Calculated properties

| Formula | Space group | System | Method | Remark | Result | lab value |
|---|---|---|---|---|---|---|
| NbSe2IBr | No. 2 | - | rVV10 | - | me* 1.04 m_e | - |
| Sn2Ti3HfC6 | No. 156 | - | PET-MAD-S 1.6+D3(BJ) (machine-learned potential) | - | compression modulus 158 GPa | - |
| epsilon-SnAg3 | - | +1% biaxial strain parallel to (001) | r2SCAN | - | lowest ω_opt(Γ) (< 0 if imaginary) 62.43 cm^-1 | - |
| AlGa2InAs4 | No. 82 | - | r2SCAN | - | E_f -0.48 eV/atom | - |
| Mo3Zn | Pm-3n | - | AM05 | - | atomic volume 14.7 Å^3/atom | - |
| HfSc2Al | No. 123 | - | r2SCAN | - | resistivity–mean free path product in the basal plane 11.65 10⁻¹⁶ Ω m²; ρ × λ parallel to the c axis 20.42 10⁻¹⁶ Ω m² | - |
| PdAu | No. 51 | same cell size and shape as AuAg | HSE06 | - | DOS within ~0.4 eV of EF 0.458 states/eV per atom | - |
| ZnPd2MgBa | No. 119 | - | PBEsol | - | atomic volume 21.3 Å^3/atom | - |
| Sb2Te3 | No. 2 | - | rVV10 | - | calculated density 5.564 g/cm³; mean nearest-neighbor separation 2.879 Å; a-axis length 7.039 Å; b-axis length 9.547 Å; c 11.80 Å; average nearest-neighbor distance at the 2-coordinate Te site 2.888 Å | Sb2Te3 (trigonal, R-3m): density 6.505 g/cm³ |
| Pt3Tl | Pm-3m | - | r2SCAN | - | DOS within ~0.4 eV of EF 0.708 states/eV per atom; maximum phonon frequency at Γ (simulation cell) 166.1 cm^-1 | - |
| NaSi | P3m1 | - | vdW-DF | - | E_f 0.01 eV/atom | - |
| SrSn4SeS4 | Imm2 | - | r2SCAN | - | maximum phonon frequency at Γ (simulation cell) 236.7 cm^-1 | - |
| Co2SnGe2 | P-3m1 | - | HSE06 | - | compression modulus 139 GPa | - |
| ordered MgSe0.5Te0.5 | No. 123 | - | PBEsol | without LO-TO splitting | maximum zone-center phonon frequency (no LO-TO splitting) 247 cm^-1 | - |
| NiNbTa | No. 46 | - | HSE06 | - | E_f -0.17 eV/atom | - |
| Rh6TiW | No. 187 | - | r2SCAN | - | E_f -0.49 eV/atom | - |
| ScBrI2 | No. 12 | at p = 1.5 GPa | HSE06+D3 | - | a-axis length 12.65 Å; b-axis length 5.686 Å; c 7.855 Å; calculated density 4.735 g/cm³; mean nearest-neighbor separation 2.742 Å; shortest Sc nearest-neighbour distance 2.637 Å | - |
| OF2 | No. 141 | at p = 0.5 GPa | PBEsol+D3 | - | lowest ω_opt(Γ) (< 0 if imaginary) 36.29 cm^-1 | - |
| Ti2WTa2C5 | No. 156 | - | PET-OMat-S (machine-learned potential) | - | atomic volume 11.0 Å^3/atom | - |
| SnHfSe2Te2 | No. 164 | -3.6% [0001] uniaxial strain, lateral dimensions fixed | rVV10 | - | lowest ω_opt(Γ) (< 0 if imaginary) 27.65 cm^-1 | - |
| RuB | P-6m2 | - | PET-OMAD-S (machine-learned potential) | - | C44 153.8 GPa; Poisson's ratio (Voigt–Reuss–Hill average) 0.270; polycrystalline longitudinal sound velocity 7.453 km s⁻¹; transverse wave speed cT in a polycrystalline solid 4.181 km s⁻¹; Debye temperature (elastic) 645.1 K | - |
| Mn2CaAs2 | No. 164 | +3% biaxial strain parallel to (0001) | PBEsol | not the ground state | DOS within ~0.2 eV of EF 0.728 states/eV per atom; spin polarisation near the Fermi level -15.76 %; maximum local spin moment 2.454 μ_B; energy relative to the unstrained structure 14.52 meV per atom; mean biaxial stress (tension positive) 3.845 GPa | - |
| WPt3 | P4/mmm | - | r2SCAN | - | atomic volume 15.3 Å^3/atom | - |
| In5P2AsSb2 | No. 119 | - | HSE06 | - | E_f -0.26 eV/atom | - |
| Ga2InAlS4Se2 | No. 1 | uniaxial strain ∥ [010]: +2.4% | HSE06 | - | lowest ω_opt(Γ) (< 0 if imaginary) 46.34 cm^-1 | - |
| InCu4Lu | No. 216 | - | WC | - | DOS within ~0.2 eV of EF 0.112 states/eV per atom | - |
| HfSeH2 | No. 160 | -2.25% biaxial (0001) strain at constant perpendicular cell length | r2SCAN | - | lowest ω_opt(Γ) (< 0 if imaginary) 177.7 cm^-1 | - |
| CoFeCrSi | No. 216 | - | PBEsol+DMFT | - | largest long-lived d-shell local moment in the paramagnetic state 1.959 μ_B; maximum equal-time d-shell moment 2.634 μ_B | - |
| rock salt ZnO | - | - | r2SCAN | - | a-axis length 4.278 Å; calculated density 6.902 g/cm³; mean nearest-neighbor separation 2.139 Å; shortest O nearest-neighbour distance 2.139 Å; maximum distance from O to its first-shell neighbors 2.139 Å | a = 4.27 Å (rock salt, 298 K, high-pressure phase, extrapolated to zero pressure, high-pressure X-ray diffraction), density 6.91 g/cm³ (rock salt) |
| Al3In3P2Sb4 | No. 156 | at p = 6 GPa | r2SCAN | without LO-TO splitting | maximum zone-center phonon frequency (no LO-TO splitting) 458 cm^-1 | - |
| Mg2SiO4 | No. 164 | +3% biaxial (0001) strain at constant perpendicular cell length | PBEsol | - | static k value 11.0 | unstrained Mg2SiO4 (forsterite, Pnma): static permittivity 6.5 |
| Sn2NiAuPd | No. 156 | - | SevenNet-0 (machine-learned potential) | - | atomic volume 19.0 Å^3/atom | - |